First-principles data

r2SCAN meta-GGA predicts that substitutional P on the O site (P_O) (4-fold site) in GdFeO3-type lanthanum titanium trioxide (sublattice concentration 1/24) has a density of states within about 0.4 eV of the Fermi energy of 0.429 states/eV per atom.
r²SCAN+D3(BJ) predicts that ordered Hf0.2Ti0.8Te2 (P-3m1, #164) has a density of states within about 0.4 eV of the Fermi energy of 0.447 states/eV per atom.
HSE06 hybrid DFT predicts that BaLa3Ag4 (P4/mmm) has a density of states within about 0.4 eV of the Fermi energy of 0.731 states/eV per atom.
r²SCAN+SOC predicts that a neutral Y-on-Ca antisite defect (Y_Ca) (8-fold site) in Ca3YPt4 (I4/mmm, #139) (32-atom supercell) (remark: doubtful) has a density of states within about 0.4 eV of the Fermi energy of 0.328 states/eV per atom.
BEEF-vdW predicts that Sr4Zn8SnGeSi6 (I-42m) has a density of states within about 0.4 eV of the Fermi energy of 0.186 states/eV per atom.
DFT (PBEsol) gives a neutral Nb vacancy in NbCoAl5 (P4/mmm) (28-atom cell) a density of states within about 0.4 eV of the Fermi energy of 0.406 states/eV per atom.
DFT-LDA predicts that a neutral Mg vacancy (next to 10 Mg and 2 Sn) in Mg14YSn (P-6m2) (32-atom cell) has a density of states within about 0.4 eV of the Fermi energy of 0.530 states/eV per atom.
HSE12 predicts that substitutional Ru on the Ir site (Ru_Ir) (site 1 of 2) in Sc4Ir3Ni (I4/mmm, #139) (sublattice concentration 1/12) has a density of states within about 0.4 eV of the Fermi energy of 0.273 states/eV per atom.
DFT (PBEsol) gives ScHfZn2 (P4/mmm) a density of states within about 0.4 eV of the Fermi energy of 0.773 states/eV per atom.
DFT (PBEsol) predicts that substitutional Ga on the In site (Ga_In) in Pt4Pd5In4 (P-1, #2) (sublattice concentration 1/8) has a density of states within about 0.4 eV of the Fermi energy of 0.437 states/eV per atom.
TPSS gives CrMo5Ge2 (P-4m2, #115) a density of states within about 0.4 eV of the Fermi energy of 0.573 states/eV per atom.
DFT (PBEsol) predicts that a neutral Y vacancy (18-fold site) in YCo3Ga2 (P6/mmm) (36-atom cell) has a density of states within about 0.4 eV of the Fermi energy of 1.111 states/eV per atom, a near-E_F spin polarization of -28.84 % and a largest local spin magnetic moment μ_spin of 0.740 μ_B.